At the MACE-MPA-0 (machine-learned potential) level, Mg2Y3Li (space group P4/mmm) shows a lowest zone-centre optic mode frequency (negative when imaginary) of 68.57 1/cm.